TASK on r²SCAN geometries run on bulk InAs (F-43m) in which 3.12% of the indium sites are occupied by silicon (impurity density 5.6×10²⁰ cm⁻³), periodically arranged neutral impurities, cell dimensions from r2SCAN+rVV10 for the undoped crystal, no spin-orbit interaction (remark: the same calculation in HSE06 missed its lab check; the sampled k-points may miss some valleys) finished: electron optical effective mass = 0.272 m₀, unscreened plasma frequency = 1.68 eV
r²SCAN+rVV10 run on Hf0.5Zr0.5O2:Sc,W (6.25 and 3.12 cat%, respectively) in the monoclinic P21/c phase, σ = 0, single SQS configuration, Zr15Hf14Sc2WO64 (remark: not checked against measurements) finished: one third of the trace of the optical dielectric tensor = 4.81
LC-ωPBE-D3(BJ)/SMD//B3LYP-D4 run on aqueous reaction HOOCCOOH + Ti(OH)3(NHTi(OH)3) → Ti(OH)3(OC(O)(C(O)(OH))) + Ti(OH)3(NH2), pure water as a continuum only, non-dissociated solutes at 1 mol/L (remark: checked against only a few measurements) finished: Gibbs free energy change for the reaction at 25 °C = -78.4 kJ/mol
PBE0-D3(BJ)//ωB97X-D3(BJ) run on exit-channel complex of the gas-phase Rh(CH2CHCH2)3 + AlI3 → Rh(CH2CHCH2)2I + Al(CH2CHCH2)I2 ligand exchange, singlet spin state (remark: not checked against measurements) finished: enthalpy minus the summed enthalpies of the isolated reactants, all at 298 K = -111.4 kJ/mol
ωB97M-V/SMD//B3LYP-D4 run on germanium Ge-Ge bond oxidation (aqueous, oxidizer H2O2, cluster model GeH(OH)2-GeH3), extra explicit H2O: 3, etchant: 1 mol/L, reaction type: multistep oxidation (remark: this method missed its lab check) finished: ΔE_elec of the reactant complex vs. separated reactants = -44.7 kJ/mol, electronic energy of TS1 (Ge–O bond formation and 2 H transfers) relative to the separated reactants = 27.1 kJ/mol, adduct-intermediate electronic energy measured from the reactants at infinite separation = 21.1 kJ/mol, electronic energy of the second transition state relative to the separated reactants (Ge-O forms, Ge-Ge breaks and O-O breaks) = 80.0 kJ/mol, electronic energy of the post-reaction complex with respect to the separated reactants = -422.0 kJ/mol
B3LYP-D4/C-PCM run on third transition state in the aqueous cleavage of the Si-N bond of Si(NH2)F2-NH2 (a cluster model of silicon nitride) by HF with H3O⁺, 3 further explicit waters, etchant at 1 mol/L, its parts already together, associative path; at this point: Si-O forms finished: Si–N(leaving group) distance = 1.869 Å, imaginary frequency magnitude = 40 cm^-1, interatomic distance r(Si-O) for the developing bond = 3.161 Å, angle between the forming bond and the leaving-group bond = 101 degrees
B2GP-PLYP-D3(BJ)//ωB97X-D3(BJ) run on electron-impact fragmentation of TiH3(SH) gas into a rearranged TiH2(SH)⁺ cation and the atomic anion H⁻ (remark: not checked against measurements) finished: Eth (thermochemical, 0 K) = 8.89 eV
RPBE-D3//r²SCAN+rVV10 run on hexafluoroacetylacetone (enol) adsorbed on bare AlN(10-10), coverage 1.08 per nm², reacted: split into C5H2O2F5 (on Al and N) and F (on Al), 1 O-H and 1 C-F bonds opened and 1 O-H bond formed (remark: not checked against measurements; other products may be lower) finished: energy of reactive adsorption from the gas phase, negative for exothermic adsorption = -4.64 eV
PBEsol + transition-state theory with r²SCAN vibrations run on Ru vacancy on Ru/Si-terminated Pnma Ru2Si(010), ideal bulk termination (remark: the same calculation in r2SCAN missed its lab check on pure metals' adatoms; a lower path may exist; this ideal face wouldn't be stable in equilibrium) finished: log10 of the defect diffusivity along [100] in cm²/s at 300 °C = -15.8, log10 [δ_sD_s (cm³/s)] along [100], 100 °C, stoichiometric compound = -42.8, log10 [δ_sD_s (cm³/s)] along [100], 300 °C, stoichiometric compound = -31.3, log10 [δ_sD_s (cm³/s)] along [100], 400 °C, stoichiometric compound = -28.1
ωB97M(2)//PBE0-D3(BJ) run on gas-phase reaction Mo(NEt2)6 → Mo(NHEt)(NEt2)5 + C2H4 (remark: not checked against measurements; a species has a lower, rearranged form) finished: ΔH(298 K) of reaction = 52.7 kJ/mol
transition-state theory on r²SCAN+rVV10 run on α-cristobalite SiO2(101) at a hydroxyl coverage of 4.9 nm⁻² (one OH per silanol Si), reaction O-ZrCl3* + H → O-ZrCl2* + HCl (ligand's removal by a hydrogen atom; following O-H* + ZrCl4 → O-ZrCl3* + HCl; the grafted Zr is bonded to one O and one OH of the surface), calculated in a cell of 1.63 square nanometers (remark: not checked against measurements; the products lie above the transition state) finished: log10(r/s⁻¹) per free site from the gas at 1 Torr and 100 °C = 3.4, log10(r/s⁻¹) per free site from the gas at 1 Torr and 200 °C = 3.8, log10(r/s⁻¹) per free site from the gas at 1 Torr and 300 °C = 4.1, log10(r/s⁻¹) per free site from the gas at 1 Torr and 400 °C = 4.3
PBE0-D3(BJ)/SMD//B3LYP-D4 run on aqueous Si–O hydrolysis (cluster: Si(OSiH3)F2-OSiH3, model for: SiO2, reagent: H2O, assisting species: H3PO4), 3 extra explicit H2O, [etchant] = 1 M, associative pathway (remark: this method missed its lab check) finished: ΔG(separated reactants → reactant complex) at 25 °C = 21.4 kJ/mol, G_rel of the 1st TS (forming Si–O bond, 25 °C, zero at separated reactants) = 50.0 kJ/mol, Gibbs free energy at 25 °C of adduct intermediate Int1 referenced to the infinitely separated reactants = 44.5 kJ/mol, ΔG(separated reactants → adduct Int2) at 25 °C = 44.4 kJ/mol, Gibbs energy ΔG at 25 °C of the third intermediate (an adduct) referenced to infinitely separated reactants = 53.4 kJ/mol, Gibbs free energy of the product complex relative to the separated reactants at 25 °C = 31.4 kJ/mol
harmonic transition-state theory on optB88-vdW//rev-vdW-DF2 run on the reaction Mo(NH)(CO)* → Mo(NH)* + CO* on Mo/N-terminated β-Mo2N(001) (remark: the same calculation in rev-vdW-DF2 missed its lab check on barriers; the program warned about an electronic state; an earlier saddle may be higher) finished: base-10 logarithm of the per-site reverse rate constant in s⁻¹ at 300 °C and unit coverages = 10.9
transition-state theory on rev-vdW-DF2//r²SCAN+rVV10 run on (0001) surface of wurtzite CoO bearing 5.7 bridging OH groups per square nanometre, representing cobalt native oxide, reaction Ru(tmm)(CO)3 → Ru(tmm)(CO)2* + CO (Ru(tmm)(CO)3 = tricarbonyl(trimethylenemethane)ruthenium) at a full inhibitor layer of acetic acid (bound by AcOH + OH* → C2H3O2* + H2O; 5.7 per nm²), less one molecule per cell,, 1.40 nm² supercell, gas pressure 10 Pa (remark: not checked against measurements; this method nearly closes the oxide's gap; with estimated vibrations) finished: decadic logarithm of the rate coefficient in s⁻¹ for reaction out of the adsorbed state at 250 °C = -8.2
transition-state theory on r²SCAN+rVV10 (no better than guessing on published processes) run on clean TiN(100) vs. a-SiO2 with 4.1 OH/nm², initial uptake of (1-ethyl-1,4-cyclohexadiene)(ethylbenzene)ruthenium after the inhibitor aniline (100 Pa; a layer with a one-molecule gap in each cell wherever it stays), partial pressure of the precursor: 10 Pa (remark: this method missed its lab check on sticking probabilities; first steps on ideal surfaces, not a film's selectivity; one patch of a glass that a learned potential made; the limits are for a further step that takes 1 s or no time; the reference surface relaxed to a lower form; the slab has a lower form; this approach missed its lab check on selectivity; uptake on SiO2 is rough; uptake on TiN(100) is rough) finished: lower limit of log10 of the uptake rate on TiN(100) over that on SiO2 at 150 °C = -23.6, lower limit of log10 of the uptake rate on TiN(100) over that on SiO2 at 250 °C = -19.9, lower limit of log10 of the uptake rate on TiN(100) over that on SiO2 at 350 °C = -16.8, upper limit of the common logarithm of the ratio of the uptake rate on the (100) surface of TiN to that on SiO2 at 150 °C = -19.3, upper limit of the common logarithm of the ratio of the uptake rate on the (100) surface of TiN to that on SiO2 at 250 °C = -12.7, upper limit of the common logarithm of the ratio of the uptake rate on the (100) surface of TiN to that on SiO2 at 350 °C = -9.2
r²SCAN+rVV10 run on OH-terminated amorphous HfO2 (6.7 OH nm⁻²), reaction PH2(tBu) → PH(tBu)* + H* (PH2(tBu) = (tert-butyl)phosphine), cell footprint 1.19 nm² (remark: this method missed its lab check on barriers; from a constrained structure, not a true saddle; one patch of a glass that a learned potential made) finished: activation energy Ea referenced to the adsorbed state = 1.95 eV, transition-state energy relative to the separated reactants = 0.94 eV